Simulation summary

We ran HSE06 on a Ta$_{\mathrm{Ga}}$ center in beta-Ga$_{2}$O$_{3}$ (C2/m) (charge +1, spin 1/2, on the Ga site with 6 O at a mean 2.00 Å, about Cs symmetry, nucleus: O with 4 Ga at 1.87 to 2.09 Å, 3.66 Å from the atom with the most spin, mean of 2 alike) (remark: sensitive to the k-mesh) and found that its l = 1 component of the spin population in the atom's PAW sphere is 0.003 electrons. We ran HSE06 on a vanadium dopant on a B site in cubic BN (charge -1, spin 3/2, about C3v symmetry, nucleus: N with 3 B at 1.50 to 1.51 Å and 1 V at 1.86 Å, 1.86 Å from the atom with the most spin, mean of 3 alike) and found that its l = 1 component of the spin population in the atom's PAW sphere is -0.012 electrons. When a Ca$_{\mathrm{Al}}$-Hf$_{\mathrm{Al}}$ pair in α-Al$_{2}$O$_{3}$ (charge +2, spin 1, about C1 symmetry, nucleus: O with 3 Al at 1.86 to 1.93 Å and 1 Ca at 2.14 Å, 2.14 Å from the atom with the most spin) is calculated with HSE06, the l = 1 component of the spin population in the atom's PAW sphere is 0.340 electrons. We ran HSE06 on Si on Al's site next to interstitial N in wurtzite AlN (P63mc) (charge +1, spin 1/2, about Cs symmetry, nucleus: N with 1 N at 1.35 Å and 3 Al at 1.88 to 1.96 Å, 1.35 Å from the atom with the most spin) and found that its l = 1 component of the spin population in the atom's PAW sphere is 0.220 electrons. When a F$_{\mathrm{O}}$-Va$_{\mathrm{O}}$ pair in α-quartz GeO$_{2}$ (charge 0, spin 1/2, about C1 symmetry, nucleus: O with 2 Ge at 1.73 to 1.78 Å, 1.78 Å from the atom with the most spin, the higher in isotropic coupling's size of 2 such) is calculated with HSE06 (remark: this charge is never the stable one), the l = 1 component of the spin population in the atom's PAW sphere is 0.058 electrons. When a N$_{\mathrm{O}}$-Va$_{\mathrm{Mg}}$ pair in MgO (magnesium oxide) (Fm$\bar{3}$m) (charge -1, spin 1, about C2v symmetry, nucleus: N with 5 Mg at 2.19 to 2.24 Å, part of the defect and with the most spin) is calculated with HSE06, the l = 1 component of the spin population in the atom's PAW sphere is 1.070 electrons. We ran HSE06 on an In$_{\mathrm{Ga}}$-Va$_{\mathrm{N}}$ pair in wurtzite GaN (charge +2, spin 1/2, about Cs symmetry, nucleus: N with 3 Ga at 1.92 to 1.95 Å and 1 In at 2.11 Å, 2.11 Å from the atom with the most spin) and found that its l = 1 component of the spin population in the atom's PAW sphere is 0.035 electrons. When a Bi$_{\mathrm{In}}$ center in bixbyite In$_{2}$O$_{3}$ (charge +1, spin 1/2, on the In site with 6 O at a mean 2.19 Å, about C2 symmetry, nucleus: O with 3 In at 2.16 to 2.25 Å and 1 Bi at 2.25 Å, 2.25 Å from the atom with the most spin, mean of 2 alike) is calculated with HSE06, the l = 1 component of the spin population in the atom's PAW sphere is 0.099 electrons. When a Sc$_{\mathrm{Hf}}$-Zr$_{\mathrm{Hf}}$ pair in m-HfO$_{2}$ (charge +1, spin 1, about C1 symmetry, nucleus: O with 2 Hf at 2.16 to 2.26 Å and 1 Sc at 2.19 Å, 2.73 Å from the atom with the most spin) is calculated with HSE06, the l = 1 component of the spin population in the atom's PAW sphere is 0.657 electrons. When a Pb$_{\mathrm{Si}}$ center in α-quartz SiO$_{2}$ (charge -1, spin 1/2, about C1 symmetry, nucleus: O with 1 Si at 1.59 Å and 1 Pb at 2.18 Å, 2.18 Å from the atom with the most spin) is calculated with HSE06, the l = 1 component of the spin population in the atom's PAW sphere is 0.214 electrons. We ran HSE06 on a Ga$_{\mathrm{Hf}}$-Si$_{\mathrm{Hf}}$ pair in HfZrO$_{4}$ (hafnium zirconium oxide) (Pc) (polar orthorhombic phase, Hf and Zr in alternate (001) planes, charge 0, spin 1/2, about C1 symmetry, nucleus: O with 1 Si at 1.91 Å, 1 Hf at 2.10 Å, 1 O at 2.17 Å and 1 Zr at 2.23 Å, 2.17 Å from the atom with the most spin) (remark: a lower, rearranged state exists) and found that its l = 1 component of the spin population in the atom's PAW sphere is 0.233 electrons. When F on O's site next to interstitial H in HfSiO4 (I41/amd) (charge +1, spin 1/2, about C1 symmetry, nucleus: O with 1 Si at 1.61 Å and 2 Hf at 2.15 to 2.25 Å, 2.06 Å from the atom with the most spin) is calculated with HSE06 (remark: this charge is never the stable one), the l = 1 component of the spin population in the atom's PAW sphere is 0.070 electrons.